Calculated properties

According to HSE06 hybrid DFT, CaLaPd4Ga2 in P-6m2 has a density of states within about 0.2 eV of the Fermi energy of 0.425 states/eV per atom. According to DFT-LDA, a CrNi$_2$(001) slab in I4/mmm (21.3 Å film) has a density of states within about 0.2 eV of the Fermi energy of 1.124 states/eV per atom. According to DFT (PBEsol), a (100)-oriented film of TiCoPtGa (about 10 Å thick, with Al for the outermost Ga) has a density of states within about 0.2 eV of the Fermi energy of 0.727 states/eV per atom. According to OFR2, a MgZrRh(100) slab in Pnma (11.1 Å film) has a density of states within about 0.2 eV of the Fermi energy of 0.635 states/eV per atom. According to DFT (PBEsol), a (11-20) film of CoCu2Al (about 8 Å thick, with Sn for the outermost Al) has a density of states within about 0.2 eV of the Fermi energy of 0.732 states/eV per atom, an electron spin polarization in an energy window around E$_F$ of -40.63 % and a max. atomic spin moment m$_s$ of 1.556 μ_B. According to mBEEF, a Pt$_7$Ga$_2$Sn(100) slab in I4/mmm (8.1 Å film) has a density of states within about 0.2 eV of the Fermi energy of 0.513 states/eV per atom. At the r2SCAN+D3(BJ) level, an Au$_2$AgZn(110) slab in P4/mmm (6.3 Å film) (remark: doubtful) shows a density of states within about 0.2 eV of the Fermi energy of 0.286 states/eV per atom. At the optPBE-vdW level, the (010) surface of RhPtGe2 in Pmn21 (11.1 Å film) shows a density of states within about 0.2 eV of the Fermi energy of 0.557 states/eV per atom. At the rev-vdW-DF2 level, a sheet of HfSeTe in P21/m (2 layers) shows a density of states within about 0.2 eV of the Fermi energy of 0.159 states/eV per atom. According to MS1, a (110)-oriented film of Rh$_4$Pt$_5$ (about 12 Å thick ({100} on the underlying cubic axes)) has a density of states within about 0.2 eV of the Fermi energy of 1.661 states/eV per atom. According to r2SCAN+SOC, the (100) surface of Pt8In in I4/mmm (16.8 Å film) has a density of states within about 0.2 eV of the Fermi energy of 1.047 states/eV per atom. According to DFT (PBEsol), a (0001) film of TaNi3 (about 13 Å thick, with Cu for the outermost Ni) has a density of states within about 0.2 eV of the Fermi energy of 1.003 states/eV per atom.